Computed values

compound  space group  system  theory  remark  result
monoclinic HfO2  P21/c  C on O's site next to a vacancy of O, on the O site with 4 Hf neighbours at a mean 2.20 Å and the O site with 3 Hf neighbours at a mean 2.08 Å, net spin 1 μB at charge +1 and 0 μB at charge 0  DFT-HSE06  one charge is never the lowest (negative U); such values missed their lab check  E_rel (q = +1, from the q = 0 geometry) 1.00 eV; mean number of phonons emitted (Huang–Rhys factor) on relaxing in charge state +1 from the charge 0 geometry 32; effective phonon energy ħΩ in charge state +1, along the +1/0 configuration coordinate 25 meV; E_rel (q = 0, from the q = +1 geometry) 1.06 eV; mean number of phonons emitted (Huang–Rhys factor) on relaxing in charge state 0 from the charge +1 geometry 32; effective phonon energy ħΩ in charge state 0, along the +1/0 configuration coordinate 27 meV
cubic yttrium(III) oxide  Ia-3  bismuth on the yttrium site, on the Y site with 6 O neighbours at a mean 2.28 Å, net spin 0 μB at charge -2 and 1 μB at charge -3, in a metastable form at charge -3  DD-r2SCAN  one charge is never the lowest (negative U); from an extrapolated curve; such values missed their lab check  E_rel (q = -3, from the q = -2 geometry) 1.40 eV; mean number of phonons emitted (Huang–Rhys factor) on relaxing in charge state -3 from the charge -2 geometry 61
4H-carborundum  -  oxygen in an interstitial position complexed with a native carbon interstitial, net spin 1 μB at charge +1 and 0 μB at charge 0  DFT-HSE06  such values missed their lab check  E_rel (q = +1, from the q = 0 geometry) 0.87 eV; mean number of phonons emitted (Huang–Rhys factor) on relaxing in charge state +1 from the charge 0 geometry 21; effective phonon energy ħΩ in charge state +1, along the +1/0 configuration coordinate 39 meV; E_rel (q = 0, from the q = +1 geometry) 0.61 eV; mean number of phonons emitted (Huang–Rhys factor) on relaxing in charge state 0 from the charge +1 geometry 11; effective phonon energy ħΩ in charge state 0, along the +1/0 configuration coordinate 52 meV
β-trisilicon tetranitride  -  hydrogen in an interstitial position complexed with magnesium on the silicon site, net spin 1 μB at charge -2 and 0 μB at charge -3  DFT-HSE06  one charge is never the lowest (negative U); it has rearranged away from the named sites; the pair isn't bound at some charges; such values missed their lab check  E_rel (q = -2, from the q = -3 geometry) 1.96 eV; E_rel (q = -3, from the q = -2 geometry) 1.92 eV